First-principles data

Crystal  Symmetry  Functional  Remark  Energy of mixing from BN and BP in the F-43m structure [meV/atom]
B2PN  No. 115  DFT-LDA  doubtful: it includes the strain energy of another functional's geometry  539.4